Simulation summary

Calculations on a C atom (bonded to H, 2 C and Pt; one of 3 alike) of intact adsorbed Pt(MeCp)Me3 on bare CoSi2(111) slab whose topmost trilayer is Si–Co–Si (coverage 0.91 × 10¹⁴ cm⁻²) with r2SCAN on r2SCAN+rVV10 geometries yield a ground-state q_Bader(C) of -0.13 e, a Bader charge of C with the core hole (hole charge included) of -1.23 e, an adsorbate Bader electron gain in the core-hole state (overstates charge transfer) of 0.65 and a range of initial-state C 1s core-level shifts among like atoms (max − min) of 0.23 eV.

Calculations on a C atom (bonded to 2 H, C and Zn, and to Mo of the surface) of intact adsorbed ZnEt2 on pristine Mo(110) (coverage 0.89 × 10¹⁴ cm⁻²) with r2SCAN on r2SCAN+rVV10 geometries (remark: at best metastable, as a reacted form is lower) yield a ground-state q_Bader(C) of -0.40 e, a Bader charge of C with the core hole (hole charge included) of -1.17 e and an adsorbate Bader electron gain in the core-hole state (overstates charge transfer) of 0.64.

With r2SCAN on r2SCAN+rVV10 geometries, we obtain for a C atom (in C6H17HfN2O; bonded to 2 H, N and C; one of 2 alike) of the adsorbed product of the step O-Hf(NEtMe)3* + H2O → O-Hf(NEtMe)2(OH)* + HNEtMe (earlier: Hf(NEtMe)4 binds at O-H and loses NEtMe as HNEtMe) on hydroxylated monoclinic HfO2(001), with 7.6 bridging OH per nm² (coverage 0.95 per nm²) (remark: the product may have lower forms) a ground-state q_Bader(C) of 0.43 e, a Bader charge of C with the core hole (hole charge included) of -0.71 e, an adsorbate Bader electron gain in the core-hole state (overstates charge transfer) of 0.13 and a range of initial-state C 1s core-level shifts among like atoms (max − min) of 0.21 eV.

With r2SCAN on r2SCAN+rVV10 geometries, we obtain for a C atom (bonded to 2 H and C, and to Ir of the surface; one of 2 alike) of intact adsorbed C2H4 on pristine Ir(111) (coverage 0.98 × 10¹⁴ cm⁻²) a ground-state q_Bader(C) of -0.10 e, a Bader charge of C with the core hole (hole charge included) of -1.10 e and an adsorbate Bader electron gain in the core-hole state (overstates charge transfer) of 0.81.

Calculations on a C atom (in C2H5; bonded to 3 H and C) of reacted AlEt3 (split into C4H10Al (on O) and C2H5 (on Si)) on amorphous SiO2 after drying, with 1.4 free OH/nm² and exposed, strained Si centers (coverage 0.69 × 10¹⁴ cm⁻²) with r2SCAN on r2SCAN+rVV10 geometries (remark: one small patch, and a learned potential made the glass; the surface is metastable, as it has a lower form; other products may be lower) yield a ground-state q_Bader(C) of 0.06 e, a Bader charge of C with the core hole (hole charge included) of -1.08 e and an adsorbate Bader electron gain in the core-hole state (overstates charge transfer) of 0.11.

With r2SCAN on r2SCAN+rVV10 geometries, we obtain for a C atom (bonded to 3 H and N; one of 8 alike) of gaseous tetrakis(dimethylamido)zirconium (Zr(NMe2)4) (in the isolated-molecule limit) a ground-state q_Bader(C) of 0.41 e, a Bader charge of C with the core hole (hole charge included) of -0.75 e and a range of initial-state C 1s core-level shifts among like atoms (max − min) of 0.18 eV.

Calculations on a C atom (bonded to O and 2 C) of gaseous acetone (isolated molecule) with r2SCAN on r2SCAN+rVV10 geometries yield a ground-state q_Bader(C) of 1.03 e and a Bader charge of C with the core hole (hole charge included) of -0.01 e.

Calculations on a C atom (in C8H23N4Ti; bonded to 2 H and N, and to 3 W of the surface; one of 2 alike) of reacted Ti(NMe2)4 (split into C8H23N4Ti (on W) and H (on W)) on pristine W(110) (coverage 0.88 × 10¹⁴ cm⁻²) with r2SCAN on r2SCAN+rVV10 geometries (remark: other products may be lower) yield a ground-state q_Bader(C) of -0.12 e, a Bader charge of C with the core hole (hole charge included) of -0.91 e, an adsorbate Bader electron gain in the core-hole state (overstates charge transfer) of 0.76 and a range of initial-state C 1s core-level shifts among like atoms (max − min) of 0.05 eV.